Within HSE06 (relaxed in HSE06), a substitutional fluorine impurity (F_O) in amorphous In-Ga-Zn-O of composition In:Ga:Zn = 5:1:3 (E_F at the conduction band edge, referenced to half the total energies of F₂ and O₂) (remark: a learned potential made the glass; not checked against measurements; some sites trap no further electrons) is found to have a SD of E_form over sites (charge state +1) of 0.45 eV.

Within r2SCAN + SOC + Boltzmann transport with a constant mean free path, Li13Sn5 (P-3m1) (r2SCAN structure) (remark: not checked against measurements) is found to have a [ρ(B) − ρ(0)]/ρ(0) (orbital, B ⊥ J, mean of three axes, Bλ = 100 T nm) of 1.6 %, a [ρ(B) − ρ(0)]/ρ(0) (orbital, B ⊥ J, mean of three axes, Bλ = 1000 T nm) of 58 %, an orbital magnetoresistance with field parallel to current (average of three axes, B times mean free path = 100 T nm) of 1.0 % and an orbital magnetoresistance with field parallel to current (average of three axes, B times mean free path = 1000 T nm) of 24 %.

the vapor-phase oxidative addition (OA) step IrCl(CO)₂ + NH₃ → IrH(NH₂)Cl(CO)₂ was studied in ωB97M-V//ωB97X-D3(BJ) (remark: this method missed its lab check on transition metals' reaction enthalpies), where its reaction enthalpy ΔH_r (298 K) equals -51.2 kJ/mol, its reaction Gibbs energy Δ_rG at 100 °C and 1 bar equals 8.1 kJ/mol, its reaction Gibbs energy Δ_rG at 200 °C and 1 bar equals 23.7 kJ/mol, its reaction Gibbs energy Δ_rG at 300 °C and 1 bar equals 39.1 kJ/mol and its reaction Gibbs energy Δ_rG at 400 °C and 1 bar equals 54.2 kJ/mol.

polar orthorhombic (Pca21) ZrO₂ (stress-free, uniform polarization reversal with the polar and spacer layers swapping roles) was studied in r2SCAN+rVV10 (remark: not checked against measurements), where its ferroelectric polarization P_s along c, half of the total reversal 2P_s equals 53.7 μC cm⁻².

Within optB88-vdW//rev-vdW-DF2, CCHCCCH(C)O adsorbed on Ru(10-15) (remark: the same calculation in rev-vdW-DF2 missed its lab check) is found to have an energy of formation from CH₄(g), H₂O(g) and H₂(g) of 6.96 eV.

Within GGA-PBEsol, a (001) superlattice of rock-salt MgO and CaO (3 and 1 cation planes in turn, stress-free, space group P4/mmm, pseudocubic axes a ≤ b) (remark: the same calculation in PBEsol on the r2SCAN+rVV10 structure missed its lab check) is found to have an optical dielectric constant ε_opt (E ∥ a) of 3.51, an optical dielectric constant along the b axis of 3.51 and an optical permittivity ε_∞ along c of 3.41.

the electron-impact fragmentation of Mn(CO)₅ gas into the anion Mn(CO)₄⁻ and the cation CO⁺ was studied in B2GP-PLYP-D3(BJ)//ωB97X-D3(BJ) (remark: not checked against measurements), where its thermochemical threshold at 0 K equals 13.25 eV.

Within transition-state theory on HSE06-D3(BJ)//r2SCAN+rVV10, the reaction [C2H3O2]* + Ru(tmm)(CO)3 → [C2H3O2]Ru(tmm)(CO)2* + CO (Ru(tmm)(CO)3 = tricarbonyl(trimethylenemethane)ruthenium) at a full inhibitor layer of acetic acid (bound by AcOH + OH* → C2H3O2* + H2O; 3.4 per nm²) on amorphous SiO₂ film surface with an areal OH density of 4.1/nm² (1.45 nm² supercell, gas pressure 10 Pa) (remark: not checked against measurements; an unconfirmed saddle; one patch of a glass that a learned potential made; the slab has a lower form; with estimated vibrations) is found to have a log10(r_net / s⁻¹) per site at 150 °C, competing reactions neglected of -16.8, a log10(r_net / s⁻¹) per site at 250 °C, competing reactions neglected of -14.0 and a log10(r_net / s⁻¹) per site at 350 °C, competing reactions neglected of -12.0.